Computed values

PBE predicts that Li₂SrSb₂ (#139) has an energy of formation of -0.75 eV/atom.

r2SCAN predicts that TlFeSe₂ (#22) has an energy of formation of -0.46 eV/atom.

r2SCAN predicts that Y2ZnSb4 (I-4m2) (no spin) has an energy of formation of -0.76 eV/atom.

r2SCAN gives AcMnSi (#109) an energy of formation of -0.50 eV/atom.

HSE06 predicts that SrTa₄O₁₁ (#182) has an energy of formation of -3.06 eV/atom.

r2SCAN gives Cs₂SrBrCl₃ (#62) an energy of formation of -2.45 eV/atom.

r2SCAN gives CuTcO4 (R3) an energy of formation of -1.20 eV/atom.

r2SCAN predicts that GdRu₂Ge₂ (#139) has an energy of formation of -0.69 eV/atom.

r2SCAN predicts that TlNpO₃ (#127) has an energy of formation of -2.55 eV/atom.

r2SCAN gives MnCu₃ (#194) an energy of formation of 0.04 eV/atom.

r²SCAN+U gives CoFeVO₅ (#62) an energy of formation of -1.89 eV/atom.

r²SCAN+U+rVV10 gives K₂NiMnCl₆ (#123) an energy of formation of -1.69 eV/atom.

r2SCAN predicts that Li₁₄Ba₂Pt₃ (#155) (non-spin-polarized) has an energy of formation of -0.26 eV/atom.

r²SCAN+U gives CaFeO2 (P-421m) an energy of formation of -2.35 eV/atom.

r2SCAN predicts that Ni₂BeSi (#4) has an energy of formation of -0.52 eV/atom.

r2SCAN gives elpasolite Rb₂NaAlF₆ an energy of formation of -3.46 eV/atom.

HSE06 predicts that CuMnF4 (P21/c) has an energy of formation of -2.39 eV/atom.

r2SCAN gives Sr₂CaIr₃ (#194) an energy of formation of -0.20 eV/atom.

r²SCAN+U+rVV10 predicts that Ca2NiO2Cl2 (I4/mmm) has an energy of formation of -2.43 eV/atom.

PBE gives Sr4Bi2O (I4/mmm) an energy of formation of -1.49 eV/atom.

r2SCAN predicts that YZrO₂N (#164) has an energy of formation of -3.05 eV/atom.

HSE06 predicts that MnFeGaS₄ (#82) has an energy of formation of -0.83 eV/atom.

r²SCANh gives NaZnAlN₂ (#10) an energy of formation of -0.72 eV/atom.

r2SCAN predicts that Os₃Ge₄As₃ (#107) has an energy of formation of -0.08 eV/atom.

r²SCAN+rVV10 gives KTiF4 (Cmcm) an energy of formation of -3.54 eV/atom.

r²SCAN+U gives yttrium chromate(VI) (Y₂Cr₃O₁₂) (#5) an energy of formation of -2.38 eV/atom.

r2SCAN gives CsCl-type silver(I) chloride an energy of formation of -0.52 eV/atom. Measurements on AgCl (Fm-3m) find a formation enthalpy of -127 kJ/mol (298.15 K).

r²SCAN+U predicts that Co3(P2O7)2 (P21/c) has an energy of formation of -2.03 eV/atom.

r²SCAN+rVV10 gives CaU₃Sb₂Te₃ (#193) an energy of formation of -0.96 eV/atom.

r2SCAN predicts that Ca₃Th₃Sb₂Se₆ (#5) has an energy of formation of -1.81 eV/atom.

PBE predicts that Pt3Ge (P4/mbm) has an energy of formation of -0.29 eV/atom.

r2SCAN predicts that PaOF₃ (#91) has an energy of formation of -3.96 eV/atom.